{"formula": "TaPO5", "sg": "C2/c", "case": "point defect Sn_{P}, 1 out of 4", "xc": "DFT-PBE", "remark": "doubtful: it includes the strain energy of another functional's geometry", "ΔE_sub [eV]": 5.76}
{"formula": "IrTiO4 (100) surface", "sg": "Cmmm", "case": "film 12.7 angstroms in thickness", "xc": "MACE-MPA-0 (machine-learned potential)", "surface energy σ [J/m2]": 1.04}
{"formula": "Cr2Br5Cl", "case": "2D slab", "xc": "DFT-PBEsol", "remark": "doubtful", "VBM depth below vacuum [eV]": 6.19}
{"formula": "beta-Si3N4", "sg": "P63/m", "case": "(0001) surface, 5.8 Å film", "experiment": "bulk Si3N4 (c (cubic), Fd-3m): band gap = 4.8 eV", "xc": "LAK", "theoretical smallest direct gap [eV]": 2.919}
{"formula": "hexagonal Na3Sb (0001) surface", "case": "film 14.3 angstroms in thickness", "experiment": "Na3Sb (P63/mmc): ionisation energy = 3.1 eV (film, photoelectric threshold energy, photoemission threshold)", "xc": "DFT (r2SCAN)", "VBM depth below vacuum [eV]": 2.89}
{"formula": "KBi2", "sg": "Fd-3m", "xc": "vdW-DF-cx", "remark": "doubtful: the k-mesh, or the interpolation on it, may be too coarse", "atomic volume [A^3/atom]": 35.5}
{"formula": "MoWS2Te2", "sg": "Cm", "case": "2D slab, 2L", "xc": "r²SCAN+D3(BJ)", "remark": "doubtful", "E_vac − EF [eV]": 5.90}
{"formula": "Cu2Co", "sg": "P-3m1", "xc": "PET-OMat-S (machine-learned potential)", "bulk modulus K [GPa]": 157}